formula  space group  system  functional  remark  result
Mg4Bi2O9  P-3c1, trigonal  Bi_i  r²SCAN with HSE06 band edges  further charges may be stable  (4+/3+) transition level above the valence band 0.80 eV; (4+/3+) transition level below the conduction band 2.04 eV; (3+/2+) triple donor level above the valence band 1.77 eV; (3+/2+) triple donor level below the conduction band 1.08 eV; (2+/1+) double donor level above the valence band 2.38 eV; (2+/1+) double donor level below the conduction band 0.47 eV
LiNbO3-type TiZnO3  -  Ti_Zn  r²SCAN with HSE06 band edges  further charges may be stable  (2+/1+) double donor level above the valence band 3.50 eV; (2+/1+) double donor level below the conduction band 1.07 eV
CaGaO(BO3)  Ccc2  Si on Ga's site  r²SCAN with HSE06 band edges  -  (1+/0) donor level above the valence band 5.18 eV; (1+/0) donor level below the conduction band 0.68 eV
Tm3B5O12  Pmna, orthorhombic  H_i  r²SCAN with HSE06 band edges  4f levels left out  (1+/1-) transition level above the valence band 5.04 eV; (1+/1-) transition level below the conduction band 2.13 eV
dolomite-type BaTiB2O6  -  V_O  r²SCAN with HSE06 band edges  further charges may be stable; The perfect crystal gains by a distortion that a defect or a carrier set off in another calculation, so it is probably unstable at 0 K, and these numbers are for the undistorted form  (2+/1+) double donor level above the valence band 3.04 eV; (2+/1+) double donor level below the conduction band 1.19 eV
beta-Si3N4  -  Ge_Si  r²SCAN with HSE06 band edges  -  (0/2-) transition level above the valence band 4.67 eV; (0/2-) transition level below the conduction band 1.10 eV
CdMg5S6  C2/m, monoclinic  Gd_Cd  HSE06  further charges may be stable; 4f levels left out  (1+/0) donor level above the valence band 3.05 eV; (1+/0) donor level below the conduction band 0.02 eV
defect chalcopyrite Al2ZnTe4  -  V_Al, at (0, 0, 0.5) on the 2b Wyckoff position  r²SCAN+rVV10 with HSE06 band edges  further charges may be stable  (2-/3-) triple acceptor level above the valence band 1.62 eV; (2-/3-) triple acceptor level below the conduction band 0.82 eV